DFT results

trigonal In₆P₄AsSb (P3m1, no. 156), -2% biaxial strain parallel to (0001) by r²SCAN => unit-cell edge length a 4.177 Å, lattice constant c 21.34 Å, density ρ 5.198 g/cc, ⟨d_NN⟩ 2.580 Å, shortest center-to-vertex distance in the In coordination polyhedron 2.557 Å, maximum distance from In to its first-shell neighbors 2.824 Å